DFT results

Calculations on the etch step (*O)2Si(OH)2 + HF(g) → (*O)2SiF(OH) + H2O(g) (HF replacing OH, with a neighbouring group of the surface as the proton's relay) on amorphous SiO2 surface bearing 4.1 OH per square nanometre (one Si at the site coordinated before the step to O at 1.60, 1.63, 1.64 and 1.64 Å, 1.45 nm² simulation cell) with ωB97M-V//r2SCAN+rVV10 with a CCSD(T) cluster correction (remark: r2SCAN+rVV10 missed its lab check on barriers; one patch of a glass that a learned potential made; one site of one small amorphous model; the surface is metastable, as it has a lower form) yield an activation barrier (from the adsorbed state) of 1.09 eV, a transition-state energy (relative to the separated reactants) of 0.39 eV and a reverse barrier (from the adsorbed products) of 0.73 eV.
With r2SCAN+rVV10, we obtain for the etch step H(g) → H (on the site's own Si), with the surface's Ge-Si parted (the first reaction of H• near the Si-Si back bond of (*Ge)(*Si)(*SiH)SiH; Ge in place of one of the site's Si neighbours) on dimer-reconstructed Si(100)-(2×1) surface with each dimer atom capped by one H (cell area 1.18 nm²) (remark: this method missed its lab check on barriers; another bond may react more easily; no saddle was found; semilocal DFT tends to lower or remove radicals' barriers) an activation barrier (from the start of the path) of 0.00 eV.